Compound & Space group & Theory & Lowest optical phonon at the zone centre (negative if imaginary) [cm⁻¹] \\
\hline
TaNiCo4 & F-43m & MACE-MPA-0 (machine-learned potential) & 83.75 \\
strontium magnesium zinc silicide SrMgZnSi2 & P42/mmc & PBEsol & 81.89 \\
W2Mo5 & I4/mmm & EAM (force field) & 80.00 \\
Zn2In2S2Se3 & P-3m1 & PET-MAD-S 1.6+D3(BJ) (machine-learned potential) & -80.35 \\
Hf7AlN2 & Fm-3m & PBEsol & 51.80 \\
indium lead zirconium oxide In2PbZrO6 & R3 & SevenNet-l3i5+D3(BJ) (machine-learned potential) & 79.70 \\
Y2Al3BN6 & R3 & PET-OMat-S (machine-learned potential) & 117.4 \\
Ga5NAs3P & R3m & PET-OMat-S (machine-learned potential) & 44.50 \\
Pd4Ni & I4/mmm & EAM (force field) & 82.23 \\
strontium chromium iron phosphide SrCrFeP2 & I-4m2 & PBEsol & 124.7 \\
Ni-Cu compound Ni2Cu7 & Immm & MACE-MPA-0 (machine-learned potential) & 53.60 \\
iron iridium germanide FeIr2Ge & Fm-3m & SevenNet-0 (machine-learned potential) & -66.22 \\